DFT results

Formula  Symmetry  Case  Functional  Average distance between Cu and its 12 nearest neighbours [Å]  Average distance between Au and its 12 nearest neighbours [Å]
Pd6CuAuIn2  C2  1 + 1 superlattice  r²SCAN  2.801  2.839